| Compound | Symmetry | Method | Result |
|---|---|---|---|
| gupeiite (triiron silicide) | - | DFT-r2SCAN | average phonon frequency of the Fe atoms 226 cm^-1; average phonon frequency of the Si atoms 264 cm^-1 |
| orthorhombic Zn₇P₁₀ | Fdd2, orthorhombic | DFT-r2SCAN | average phonon frequency of the Zn atoms 133 cm^-1; average phonon frequency of the P atoms 304 cm^-1 |
| tetragonal europium iron arsenide (EuFe₂As₂) | I4/mmm, tetragonal | DFT-r2SCAN | average phonon frequency of the Eu atoms 73 cm^-1; average phonon frequency of the Fe atoms 190 cm^-1; average phonon frequency of the As atoms 161 cm^-1 |
| monoclinic ordered Sr₃SbAs₀.₅P₀.₅ | P2₁/c, monoclinic | r2SCAN+rVV10 | average phonon frequency of the Sr atoms 102 cm^-1; average phonon frequency of the Sb atoms 82 cm^-1; average phonon frequency of the As atoms 139 cm^-1; average phonon frequency of the P atoms 224 cm^-1 |